## Ba₂Zn₂AsPO [Cm, No. 8]
r2SCAN results
single-axis r.m.s. amplitude of vibration of As at 0 K: 4.2 pm
single-axis r.m.s. amplitude of vibration of As at 300 K: 8.9 pm
single-axis r.m.s. amplitude of vibration of Ba at 0 K: 4.0 pm
single-axis r.m.s. amplitude of vibration of Ba at 300 K: 10.2 pm

## cadmium gallium tin arsenide CdGa₂SnAs₄ [I4̄2m, No. 121], electrons
r²SCAN+SOC results
remark: The undoped crystal's own electrons and holes change the coefficient by 10 μV/K or more up to 10¹⁸ per cm³ at 600 K and up to 10¹⁸ at 900 K, and the second set's often at heavier doping and lower temperature too. Those values hang on the gap, and on giving electrons and holes the same relaxation time. r2SCAN usually makes a gap too narrow. HSE06 gives these bands a gap of 0.57 eV
900 K Seebeck coefficient when doped to 1e+18 carriers per cubic centimeter: -124 μV K⁻¹
900 K Seebeck coefficient when doped to 1e+19 carriers per cubic centimeter: -111 μV K⁻¹

## wadeite-type Rb₂TiSi₃O₉
r2SCAN results
vibrational free energy at 50 K: 83 meV per atom
vibrational free energy at 100 K: 81 meV per atom
vibrational free energy at 200 K: 71 meV per atom
vibrational free energy at 298 K: 55 meV per atom
vibrational free energy at 600 K: -28 meV per atom
vibrational free energy at 1000 K: -190 meV per atom

## Ag2GeO3 [Cmc21], holes
HSE06+SOC results
300 K Seebeck coefficient when doped to 1e+18 carriers per cubic centimeter: 597 μV K⁻¹
300 K Seebeck coefficient when doped to 1e+19 carriers per cubic centimeter: 400 μV K⁻¹
300 K Seebeck coefficient when doped to 1e+20 carriers per cubic centimeter: 215 μV K⁻¹
300 K Seebeck coefficient when doped to 1e+21 carriers per cubic centimeter: 93 μV K⁻¹

## Cu3P11 [Cm]
r2SCAN results
elastic stiffness C11: 125 GPa
elastic stiffness C12: 36.7 GPa
elastic stiffness C13: 47.5 GPa
elastic stiffness C22: 169 GPa
elastic stiffness C23: 24.1 GPa
elastic stiffness C33: 154 GPa

## MnInTeO₆ [Pc, No. 7]
r²SCAN+U results
nearest-neighbour Te–O distance: 1.90 Å
nearest-neighbour Mn–O distance: 1.92 Å
nearest-neighbour In–O distance: 2.10 Å

## barium lanthanum chromium oxide BaLa₂CrO₅ [Immm, No. 71]
r²SCAN+U results
remark: has imaginary modes
most negative vibrational frequency of the lattice: -159 1/cm

## BiSiTe3 [P-31m]
r2SCAN results
hole Fröhlich coupling constant: 1.0
Fröhlich α for electrons: 0.53